We ran r2SCAN meta-GGA on an In atom (with a share of the trapped electrons; neighbours O at 2.15, 2.22, 2.23 and 2.36 Å; nearest metal Zn at 2.52 Å; 2.73 Å from the defect) at an O vacancy holding one H (charge -1; as H on metal; the missing O was bonded to 1 In, 1 Ga and 2 Zn; nearest metals Ga at 1.5 Å, Zn at 1.9 Å, Zn at 2.6 Å, In at 2.7 Å and Ga at 3.6 Å) in amorphous oxide with a metal composition of In:Ga:Zn = 1:3:2 (remark: such values missed their lab check, which had only other elements; a learned potential made the glass; it may ionize in a larger cell; metals trap two of the electrons, and in HSE06 such forms are almost never as stable as charge +1) and found that its ¹¹⁵In nuclear quadrupole coupling constant (C_Q) is -271 MHz and its asymmetry parameter η of the electric field gradient tensor is 0.42.
When the reaction NH2NH* → NH2* + NH* on Ru(10-11) is calculated with non-spin-polarized r2SCAN+rVV10//rev-vdW-DF2 in VASP (remark: the same calculation in rev-vdW-DF2 missed its lab check; these minima needn't be the lowest), the E_TS − E_min, with min the local minimum just before the transition state is 0.606 eV and the intrinsic reverse barrier from the local minimum adjoining the transition state on the product side is 2.249 eV.
We ran LAK on r2SCAN geometries on a Ga atom (bonded to 4 O at 1.80 to 1.85 Å) (the lower in coupling of 2 such) in amorphous InGaZnO4 (defect-free, quenched sample 5) (remark: such values missed their lab check; a learned potential made the glass) and found that its ⁷¹Ga quadrupolar coupling constant C_Q is 11.6 MHz.
We ran r2SCAN on r2SCAN+rVV10 geometries on a surface W atom (bonded to 10 W, and to 2 C of the adsorbate; 0.2 Å above the adsorbate-free surface's top heavy atom) beside reacted tricarbonyl(2,3-dimethylbutadiene)ruthenium (split into C8H10O2Ru (on W) and CO (on W)) on bare W(110) (coverage 0.88 per nm²) (remark: other products may be lower) and found that its Bader charge on W in the ground state is 0.55 e and its Bader charge on core-ionised W, counting the hole's positive charge is -0.03 e.
When the isolated neutral B–K diatomic system (lowest electronic state found, relative to the separate atoms) is calculated with scalar-relativistic LDA (remark: not checked against measurements), the E_int at R = 0.07 Å is 12155.3 eV, the E_int at R = 0.1 Å is 7198.8 eV, the E_int at R = 0.125 Å is 5072.2 eV, the E_int at R = 0.15 Å is 3764.9 eV, the E_int at R = 0.2 Å is 2281.3 eV and the E_int at R = 0.25 Å is 1474.0 eV.
We ran GGA-PBEsol on the band of the scissor of NH2 bonded to Si (4 modes per cell) at the reacting site after the step N-H* + HfCl4 → N-HfCl3* + HCl on α-cristobalite SiO2(101) at a coverage of 4.9 NH2 nm⁻² (1.6 nm² cell) (remark: not checked against measurements; one of several forms of this termination; the product may have lower forms) and found that its per-cell infrared absorption intensity for light polarized normal to the surface is 89 km/mol.
When an In atom (bonded to 5 O; to 6 O without the defect; 2.29 Å from the defect) at an O vacancy (charge +2; the missing O was bonded to 4 In; nearest metals In at 2.3 Å, In at 2.3 Å, In at 2.3 Å, In at 2.5 Å and In at 3.3 Å) in amorphous In-Zn-O with In:Zn = 1:1 is calculated with HSE06 on r2SCAN geometries (remark: such values missed their lab check, which had only other elements; a learned potential made the glass; the structure isn't a minimum in HSE06; includes a lasting rearrangement of the glass), the ¹¹⁵In nuclear quadrupole coupling constant (C_Q) is 301 MHz.
We ran harmonic transition-state theory on RPBE//rev-vdW-DF2 on the step in which surface-bound cyclopentadienyl reacts with one O adatom to leave the CCHCHCHCH ring and OH bound to Mo(110) and found that its lg(k_f/s⁻¹) at 200 °C, site-normalised, unit coverages is -2.1, its lg(k_f/s⁻¹) at 300 °C, site-normalised, unit coverages is 0.5, its lg(k_f/s⁻¹) at 400 °C, site-normalised, unit coverages is 2.4 and its log10 of the reverse rate coefficient in s⁻¹ per surface site at 300 °C, for unit coverages of the reacting species is 7.8.
When gaseous N2F2 (name: difluorodiazene) is calculated with CCSD(T)//ωB97X-D3(BJ) (remark: not checked against measurements), the AEA (anion consists of loosely bound fragments) is 2.88 eV and the anion VDE (anion is a weakly bound complex of fragments) is 3.94 eV.
When the gas-phase dissociative electron attachment e⁻ + Nb(NtBu)F → NbF + NtBu⁻ is calculated with r2SCAN-D4//ωB97X-D3(BJ) (remark: not checked against measurements), the thermochemical threshold at 0 K is 4.95 eV.
We ran HSE06 hybrid DFT on the fluorine–fluorine complex (F_{O}–F_{i}) in c-In2O3 (charge +1, spin 1/2, about C1 symmetry, nucleus: O with 4 In at 2.21 to 2.26 Å and 1 O at 2.46 Å, 2.46 Å from the atom with the most spin) and found that its oxygen-17 hyperfine interaction tensor eigenvalue closest to zero is 30.2 MHz, its intermediate-magnitude principal value of the ¹⁷O hyperfine tensor is 30.7 MHz, its ¹⁷O HFC principal value A_ii (greatest in magnitude) is -152 MHz and its core contribution to the ¹⁷O Fermi contact term is 53.7 MHz.
We ran r2SCAN+rVV10 on SiCl4 precursor or reactant on an unpassivated β-Si3N4(0001) surface (coverage 0.67 per nm², intact) (remark: the surface is metastable, as it has a lower form; at best metastable, as a reacted form is lower in r2SCAN+rVV10) and found that its deformation energy of the substrate is 1.16 eV, its deformation energy of the adsorbate is 3.30 eV, its interaction energy of the strained adsorbate and surface in the distortion/interaction analysis is -7.36 eV, its E_ads,nl (nonlocal dispersion part of the adsorption energy) is -0.52 eV, its change in vibrational zero-point energy (ZPE) due to adsorption is 0.04 eV and its highest-frequency harmonic mode of the adsorbate is 587 cm-1.
We ran r2SCAN+rVV10 on pseudomorphic Au on a WS2 monolayer (1 monolayer) and found that its work function is 6.10 eV, its minimum first-layer–substrate S distance is 2.78 Å, its average Bader charge of the first-layer atoms is 0.00 e, its absolute value of the Hirshfeld-projected spin moment per atom, top layer is 0.00 μ_B and its first moment of the top layer's d-projected DOS relative to E_F is -2.47 eV.
We ran harmonic transition-state theory on rev-vdW-DF2 on the CH3* → CH2* + H* step on the Si-terminated IrSi(011) slab (axes b < a < c) (remark: this method missed its lab check on barriers) and found that its log₁₀ of the forward rate constant k_f (s⁻¹) at 200 °C is 1.6, its log₁₀ of the forward rate constant k_f (s⁻¹) at 300 °C is 3.5, its log₁₀ of the forward rate constant k_f (s⁻¹) at 400 °C is 4.8 and its log10 of the reverse rate coefficient in s⁻¹ per surface site at 300 °C, for unit coverages of the reacting species is 8.9.
We ran r2SCAN ΔSCF on r2SCAN+rVV10 geometries on an N atom (in C2H6N; bonded to 2 C, and to Ge of the surface) of the adsorbed product of the step SiMe3(NMe2) → SiMe3* + NMe2* on bare Ge(100), with buckled dimers (p(2×2)) (coverage 0.78 per nm²) (remark: its lab check passed, but had no case like this; the product may have lower forms) and found that its BE(N 1s) relative to E_vac of the surface prior to adsorption (single-line experimental calibration) is 402.49 eV.
When the gas-phase dissociative electron attachment e⁻ + FeCpH(CO) → FeH(CO)⁻ + Cp is calculated with r2SCAN-D4//ωB97X-D3(BJ) (remark: not checked against measurements), the thermochemical threshold at 0 K is 2.41 eV.
We ran a collision-limit estimate on PBE0-D3(BJ) on the gas-phase reaction MoCl3(OH)2 → MoCl2(OH)2 + Cl (remark: not checked against measurements) and found that its common logarithm of an upper bound on the high-pressure-limit rate constant in s⁻¹ at 200 °C is -9.6, its common logarithm of an upper bound on the high-pressure-limit rate constant in s⁻¹ at 300 °C is -5.0 and its common logarithm of an upper bound on the high-pressure-limit rate constant in s⁻¹ at 400 °C is -1.7.
When interstitial H near the interface of SiO2 on Si(110) (0.1 Å into the Si from interface 2, bonded to 2 Si at charge +1, bonded to 1 Si at charge -1) is calculated with HSE06 hybrid DFT (remark: one site in one model; a metastable level; this method missed its lab check), the E(0/-1) − E_V, with E_V of Si is 0.56 eV, the (0/-1) charge transition level below the CBM of Si is 0.56 eV, the (0/-1) charge transition level above the VBM of amorphous SiO2 is 4.16 eV and the energy from the 0/-1 transition level up to the amorphous SiO2 CBM is 3.31 eV.
We ran r2SCAN meta-GGA on Ge1 Te1 [R3m] (polar rhombohedral structure, in tension along [10-10], other stresses relaxed) and found that its [-12-10] lateral strain at a longitudinal tensile strain of 1% is -0.3 %, its [-12-10] lateral strain at a longitudinal tensile strain of 1.75% is -0.6 % and its [-12-10] lateral strain at a longitudinal tensile strain of 2.1% is -0.8 %.
When BaPdSi3 [I4mm] (r2SCAN structure) is calculated with LAK, the mean Fermi velocity v_F is 7.92 ×10⁵ m/s.
We ran optB88-vdW//rev-vdW-DF2 on hydrogen loss from adsorbed SiH3Cl (SiH3Cl* → SiH2Cl* + H*) on the Si/Ti-terminated C54-TiSi2(131) slab with bulk axes a < b < c (remark: not checked against measurements) and found that its reaction energy with each species adsorbed separately is -0.20 eV.
We ran B2GP-PLYP-D3(BJ)//ωB97X-D3(BJ) on the gas-phase dissociative electron attachment e⁻ + NbEtF4 → NbF4⁻ + C2H5 (remark: not checked against measurements) and found that its thermochemical threshold at 0 K is 0.65 eV.
We ran DD-r2SCAN on F on O's site next to a vacancy of O in α-Al2O3 [R-3c] (in its lowest form at each charge) (remark: not checked against measurements) and found that its P_min (q = +1, E_F at VBM), lowest principal value of the elastic dipole tensor P_ij (P > 0 for expansion) is -4.9 eV, its intermediate principal double-force moment of the defect (elastic dipole, positive = expansive), charge +1, Fermi level at the top of the valence band is -0.3 eV and its maximum eigenvalue of the elastic dipole tensor P_ij for q = +1 and E_F = E_VBM (positive = expansive) is 6.6 eV.
We ran scalar-relativistic LDA on an isolated pair of neutral Ne and Sc atoms (lowest electronic state found, classical scattering by the repulsive part of the potential, by centre-of-mass energy) (remark: not checked against measurements) and found that its σ_m at 100 eV is 2.54 Å², its σ_m at 300 eV is 1.36 Å², its σ_m at 1000 eV is 0.651 Å² and its σ_m at 3000 eV is 0.270 Å².
When the reaction RuO3(OH)* + H2 → RuHO3* + H2O on Cu2O(100) with 5.6 bridging OH per nm² (a model of copper's native oxide), carrying the product of O-H* + RuO4 → O-RuO3(OH)* (1.43 nm² cell) is calculated with r2SCAN+rVV10 (remark: the precursor's own reaction is doubtful), the product-state length of the newly formed Ru–H bond is 1.61 Å.
We ran r2SCAN+rVV10 on initially bare rutile SnO2(110), after replacing 1.6 O per nm² by 2 Cl each (1.29 nm² cell) (remark: sensitive to the slab's thickness) and found that its ΔV_vac relative to the unmodified surface, referenced to the bulk-like potential in the slab interior is 0.28 eV.
When monoclinic Hf0.5Zr0.5O2, space group P21/c, with Ti substituted on 6.25% of the cation sublattice (clamped to the polar phase's (111) plane at -1% biaxial strain, in its own lowest orientation, one quasi-random Hf15Zr15Ti2O64 cell) is calculated with r2SCAN+rVV10 (remark: not checked against measurements; the monoclinic phase is strongly distorted), the ΔE relative to the polar Pca2_1 film is 15.9 meV per formula unit.
When the gas-phase reaction Li(OtBu) → Li(OH) + Me2C=CH2 is calculated with ωB97M-V//PBE0-D3(BJ) (remark: not checked against measurements), the enthalpy of reaction at 298 K is 64.6 kJ mol⁻¹, the ΔG_r at 298 K and 1 bar is 16 kJ mol⁻¹, the ΔG_r at 500 K and 1 bar is -18 kJ mol⁻¹ and the ΔG_r at 700 K and 1 bar is -52 kJ mol⁻¹.
When the gas-phase dissociative electron attachment e⁻ + Co(CO)(NO)(PF3) → Co(CO)(PF3)⁻ + NO is calculated with PBE0-D3(BJ)//ωB97X-D3(BJ) (remark: not checked against measurements; a ground state's spin is unsure), the thermochemical threshold at 0 K is 0.97 eV.
When Si on La's site next to a vacancy of O in hexagonal La2O3 [P-3m1] (in its lowest form at each charge) is calculated with HSE06 hybrid DFT (remark: an unsure charge correction; not checked against measurements), the defect relaxation volume in charge state +3 at E_F = E_VBM is 2.2 Å³ and the relaxation volume for q = +3, E_F at the CBM is 4.7 Å³.
When the band of the Si-H stretch of SiH bonded to four Si (one mode per cell) at the reacting site after the step SiH3CH3(g) → SiH2CH3* + H* (at an adatom and the nearest rest atom (bare Si and bare Si)) on clean Si(111)-2×2 with adatoms (1.5 nm² cell) is calculated with GGA-PBEsol (remark: the product may have lower forms), the d_avg of the bonds involved in the stretching mode is 1.515 Å.
When one Ne atom in hydrogen-free a-SiOC containing 9 at.% carbon (Si42C10O64 cell) (at one cell's bottleneck, in a ring of 6 Si, 1 C and 5 O atoms, centred 1.73 Å from the nearest atom of the undisturbed glass, closest contact Ne to O 2.27 Å) is calculated with r2SCAN+rVV10 (remark: not checked against measurements; the glass is a bond-switching model), the activation energy for permeation, from the gas phase to the top of the easiest path through the glass is 1.10 eV, the activation energy for diffusion, from the most stable site to the top of the easiest path through the glass is 1.26 eV and the ZPVE contribution to the permeation energy barrier is 0.04 eV.